With r²SCAN+rVV10, we obtain for TlKS3 (#36) a mass density of 4.29 g cm⁻³ and a cohesive energy Ec of 3.10 eV per atom.
With PBEsol, with HSE06's band energies, we obtain for Ga2CuAgO4 (#187) a weighted electron mobility of 67 cm²/Vs and a mobility of electrons along the unique axis c of a uniaxial crystal of 260 cm²/Vs.
With DD-r²SCANH with spin-orbit coupling, we obtain for CuBaSiTe3 (#7) a minimum direct energy gap less the fundamental gap with the dielectric-dependent hybrid DD-r²SCANH of 0.10 eV.
With r²SCAN, we obtain for Zr10Al3Sb3 (P-62m) a G of 64 GPa and a tensile modulus of 161 GPa.
Calculations on PbMn4O8 (C2/m) with HSE yield a HSE06 maximum zone-center phonon frequency without the non-analytical term correction of 650 1/cm, a maximum IR mode intensity calculated with HSE06 of 4352 km/mol per formula unit, a ΣI_IR/V (all modes, HSE06) of 67.47 km/mol per Å³, a HSE06-calculated ratio of the strongest infrared line's strength to the summed strength of all lines of 35 % and a HSE06 frequency of the most intense IR mode of 399 1/cm.
Calculations on Pt3Y7 (#186) with r²SCAN yield a G of 19 GPa and a tensile modulus of 53 GPa.
Calculations on pyrophanite (manganese metatitanate) (temperature: 300, mass of: Mn, mass: 35.0) with Boltzmann equation in r²SCAN+U, with Mn's mass set to 35 (remark: without scattering by spins) yield a lattice thermal conductivity along the b axis at 300 K (BTE, r2SCAN+U) with the atomic mass of one element modified of 9.64 W/mK and a κL along c at 300 K (r2SCAN+U BTE, modified mass for one element) of 7.68 W/mK.
Calculations on zinc orthosilicate phase II with DD-r²SCANH with spin-orbit coupling yield a computed band gap Eg of 6.48 eV. Experimentally, Zn2SiO4 (willemite, R-3) has a band gap of 5.4 eV.
Calculations on CoHf6Sb2 (#189) with Ziman's formula (on r²SCAN's electron-phonon coupling, with PBEsol's spin-orbit correction) yield a d ln ρe-ph/dT at T = 300 K (r2SCAN, SOC-corrected where applicable) of 0.349 % per K.
With r²SCAN, we obtain for a NbGeH(20-21) slab (#187) a surface formation energy of 1.93 J m⁻².
Calculations on a Ta3TiB4(0 0 1) slab (#25) with r²SCAN yield a surface formation energy of 3.38 J m⁻².
Calculations on a BeMo(0 2 1) slab (#63) with r²SCAN yield an electron work function of 4.73 eV.
With r²SCAN, we obtain for Au3Cd (Pm-3m) a G of 20 GPa and a tensile modulus of 56 GPa.
Calculations on Bi2Ca3Ge3O12 (#230) with r²SCAN yield a compression modulus of 110 GPa.
Calculations on ScCoSi (Pnma) with GGA-PBEsol yield a G of 84 GPa and a tensile modulus of 212 GPa.
Calculations on BiSr4NTe (#129) (temperature: 600, bands: hse06, carriers: holes, doping: 19) with phonons at Γ and the response to a field (r²SCAN+rVV10) yield a total (electronic + ionic) dielectric constant passed to AMSET of 16.6 and an effective POP energy of 23 meV.
With r²SCAN, we obtain for ordered Hf0.75Zr0.25O2 (#121) an E_form of -3.74 eV per atom.
With r²SCAN+rVV10, we obtain for γ-selenious anhydride a mass density of 4.42 g cm⁻³, a ΔE vs. competing phases of -193 meV per atom and a cohesive energy Ec of 3.55 eV per atom. As measured, SeO2 (selenolite, tetragonal, P42/mbc) has a density of 4.161 g/cm³ (299 K, X-ray diffraction).
Calculations on Al2ZnGeN4 (#121) with AMSET without the carriers' screening of phonons (r²SCAN's bands fitted to HSE06's, with spin-orbit coupling) yield an electron mobility at 900 K (AMSET) of 43 cm²/Vs, a (S²σ)_max (n-type, T = 900 K, AMSET) of 6.4 μW/(cm K²), a thermoelectric power from AMSET for 10¹⁹ electrons/cm³ at 900 K of -262 uV/K, a maximum n-type thermoelectric figure of merit at 900 K for an assumed κL of 0.34, an AMSET-calculated n-type mobility at 900 K along the axis with the second-highest mobility of 46 cm²/Vs and an electron POP scattering rate at 900 K (undoped crystal) of 125.4 per ps.
Calculations on TiNbSbO6 (Cc) with r²SCAN yield a net magnetic moment μ of 0.00 μB per atom.
With GGA-PBEsol, we obtain for Cu2TeSe3 (Cc) (temperature: 300) a largest principal value of the PBEsol BTE lattice thermal conductivity tensor at 300 K of 0.77 W/mK, an orientation-averaged κph at 300 K with all elements monoisotopic, from PBEsol Boltzmann transport of 0.63 W/mK, a four-phonon scattering fraction for heat-carrying phonons at 300 K (BTE, PBEsol) of 19.3 %, a thermal-conductivity-weighted median phonon mean free path Λ50 at 300 K (Boltzmann transport, PBEsol) of 15.5 nm, a κ_lat (a axis, 300 K, PBEsol BTE) of 0.73 W/mK and a b-axis lattice thermal conductivity κ_lat at 300 K (PBEsol, phonon BTE) of 0.55 W/mK.
With r²SCAN, we obtain for a Sc3P2Te(0001) slab (#194) an electron work function of 4.77 eV.
With r²SCAN, we obtain for the (10-12) surface of PrPdSb (P63/mmc) an electron work function of 3.39 eV.
With Boltzmann equation in r²SCAN, with Sc's mass set to 300, we obtain for Sn2Sc2Sr2O (#139) (temperature: 300, mass of: Sc, mass: 300.0) (remark: without scattering by electrons; metallic, and in good metals electrons carry most of the heat; the lattice part leaves out scattering by electrons, so may be too high) an orientation-averaged phonon thermal conductivity at 300 K from the Boltzmann transport equation using r²SCAN and a modified mass for one element of 3.14 W/mK, a r2SCAN Boltzmann-transport lattice thermal conductivity κl along the best-conducting direction at 300 K after mass substitution on one element of 4.13 W/mK, a κ_lat along the lowest-conductivity axis (T = 300 K, BTE, r²SCAN, mass of one atomic species changed) of 1.16 W/mK, a κ_lat anisotropy ratio (max/min) at 300 K from the r2SCAN phonon BTE with mass substitution on a single element of 3.57, a direction-averaged κL at 300 K without isotope scattering (r2SCAN phonon BTE, modified atomic mass for one element) of 3.20 W/mK and a κL along a at 300 K (BTE, r2SCAN, one element's mass modified) of 4.13 W/mK.
Calculations on SnCu2Gd2 (#65) with r²SCAN (remark: the magnetic order is undecided) yield a net magnetic moment μ of 0.00 μB per atom.
With r²SCAN, we obtain for LiNbO3-type InFeO3 a compression modulus of 181 GPa.
Calculations on the (011) surface of Ca2InN (Cmcm) with r²SCAN yield a surface formation energy of 0.75 J m⁻².
Calculations on Ru5V4Mg (#123) with r²SCAN yield a G of 106 GPa and a tensile modulus of 273 GPa.
With r²SCAN+rVV10, we obtain for Ni13Co3 (#38) a G of 90 GPa and a tensile modulus of 239 GPa.
Calculations on Ru7B3 (P63mc) with r²SCAN yield a ħω_p (r²SCAN) of 2.72 eV, an electrical resistivity of a square nanowire 8 nm wide at 300 K (r2SCAN) of 119.4 μΩ·cm, a phonon-limited resistivity at 77 K from the Ziman formula (r2SCAN) of 19.06 μΩ·cm, a Drude mean free time of electrons at 300 K from the r2SCAN functional of 4.9 fs, a phonon-limited temperature coefficient of resistivity α (r2SCAN, 300 K) of 0.376 % per K and a resistivity anisotropy ρ_max/ρ_min of 1.45.
With r²SCAN, we obtain for Pd2Zr4N (#227) an E_form of -1.01 eV per atom.
Calculations on Ga2Ni6Y3 (#229) with r²SCAN yield a computed band gap Eg of 0.00 eV.